We ran PET-OMat-S (machine-learned potential) on MnFeNi2 (space group Pmmm) (+2% biaxial strain in the (100) plane) and found that its V/N is 12.0 Å³/atom.
When NaScBi2Sb2 (space group Amm2) is calculated with PET-MAD-S 1.6 (machine-learned potential), the V/N is 28.0 Å³/atom.
We ran PBEsol on In2 N4 Sc1 Y1 (space group Cm) (+1.5% shear strain between [001] and [010]) (remark: doubtful) and found that its hole eff. mass (directional harmonic avg.) is 0.552 mₑ.
When Nb1 Si8 Ti1 V2 (space group Pmm2) (+2% biaxial strain in the (001) plane) is calculated with PBE, the DOS near EF (about ±0.4 eV) is 0.577 states/eV per atom, the strain energy is 10.01 meV atom⁻¹ and the mean in-plane stress (negative in compression) is 5.668 GPa.
When Al5 Ga1 N6 (space group P3m1) is calculated with LDA (remark: doubtful: it includes the strain energy of another functional's geometry), the formation energy from the elements is -1.54 eV atom⁻¹.
When B3NP2 (space group P3m1) (+1.5% uniaxial strain along [11-20]) is calculated with PBEsol, the calculated Eg is 0.36 eV.
When Co1 Ir3 Sn4 (space group R3) (on the lattice of CoNi3Sn4) is calculated with r2SCAN, the Fermi-level density of states is 0.160 states/eV per atom.
When ordered Ta0.4Nb0.6As (space group R-3m) is calculated with PBEsol, the DOS near EF (about ±0.2 eV) is 0.792 states/eV per atom.